With rev-vdW-DF2, we obtain for ordered Zr0.5Ti1.5Ta (P4/mmm) a density of states within about 0.2 eV of the Fermi energy of 1.665 states/eV per atom.
With hybrid DFT (HSE06), we obtain for In5N3Sb2 (R-3m) (constrained to the In5N3As2 lattice) a density of states within about 0.2 eV of the Fermi energy of 0.217 states/eV per atom.
With WC, we obtain for MgHfAg2 (Fm-3m) a density of states within about 0.2 eV of the Fermi energy of 0.493 states/eV per atom and an average vF of 5.494 10⁵ m/s.
Calculations on ZrS (zirconium monosulfide) (P4/nmm) (+1.6% biaxial strain parallel to (110), zero out-of-plane strain) with DFT (PBEsol) yield a density of states within about 0.2 eV of the Fermi energy of 0.691 states/eV per atom, an E_strain of 9.460 meV per atom and a ⟨σ∥⟩ (tension positive) of 5.069 GPa.
Calculations on HgTaPd (P4/nmm) with DFT (r2SCAN) yield a density of states within about 0.2 eV of the Fermi energy of 0.402 states/eV per atom.
With hybrid DFT (HSE06), we obtain for Mo2CuC (P6_3/mmc) (constrained to the Nb2CuC lattice) a density of states within about 0.2 eV of the Fermi energy of 0.430 states/eV per atom.
Calculations on eta-AuSn4 (Ccce) (biaxial ε∥ = +0.8%, (010) plane) with DFT (r2SCAN) yield a density of states within about 0.2 eV of the Fermi energy of 0.411 states/eV per atom, an E_strain of 1.021 meV per atom and a ⟨σ∥⟩ (tension positive) of 0.594 GPa.
With DFT (PBEsol), we obtain for ScRuCoIn (F-43m) a density of states within about 0.2 eV of the Fermi energy of 1.197 states/eV per atom, an average vF of 2.373 10⁵ m/s, a G_Hill of 65.56 GPa, an E_Hill of 173.1 GPa, an elastic constant C11 of 228.6 GPa and an elastic constant C12 of 125.9 GPa.